Q: What does HSE06 give for Ti5Pt5Ge3Si2 (Imm2)?
A: The computed max. energy gap near E$_{F}$ is 1.658 eV and the computed energy gap between occupied and unoccupied states is 1.658 eV.

Q: What does HSE06+D3(BJ) give for Hg substituting for Sb in Sb2Se2Te (R-3m) (1 in 14)?
A: The computed max. energy gap near E$_{F}$ is 0.610 eV and the computed energy gap between occupied and unoccupied states is 0.000 eV.

Q: What does r2SCAN give for strontium substituting for barium (Sr$_{Ba}$) in double perovskite Ba$_{2}$InO$_{6}$Ta (1 in every 8 substituted)?
A: The computed max. energy gap near E$_{F}$ is 4.829 eV and the computed energy gap between occupied and unoccupied states is 4.829 eV.

Q: What does HSE06+D3(BJ) give for Ga$_{8}$SSe$_{3}$Te$_{4}$ (#1)?
A: The computed max. energy gap near E$_{F}$ is 0.800 eV and the computed energy gap between occupied and unoccupied states is 0.800 eV.

Task: estimate the WC result for zinc-blende MgSe (F-43m).
Answer: computed max. energy gap near E$_{F}$ 2.644 eV and computed energy gap between occupied and unoccupied states 2.644 eV
Measurements on it find a band gap of 4.0 eV (zincblende).

Task: estimate the PBE0 result for tellurium substituting for sulfur (Te$_{S}$) (site 2 of 3) in Mo$_{5}$S$_{3}$Se$_{7}$ (#8) (16.7% Te-doped).
Answer: computed max. energy gap near E$_{F}$ 2.107 eV and computed energy gap between occupied and unoccupied states 2.107 eV

Task: estimate the HSE06 result for a neutral tellurium vacancy (V$_{Te}$) (site 4 of 6) in a sheet of bismuth indium telluride (BiIn$_{3}$Te$_{6}$) (40-atom supercell).
Answer: computed max. energy gap near E$_{F}$ 0.308 eV and computed energy gap between occupied and unoccupied states 0.308 eV

Task: estimate the HSE06 result for a neutral silver interstitial (Ag$_{i}$) in cesium silver bromide (CsAg$_{3}$Br$_{6}$) (#1) (30-atom supercell).
Answer: computed max. energy gap near E$_{F}$ 2.468 eV